- orthorhombic Hf$_6$Cr$_5$Si$_7$ (Pnma, #62): r²SCAN E$_{hull}$ 28 meV/atom
- Ga on InGaP$_2$(001): r²SCAN γ$_{int}$ 0.71 J/m2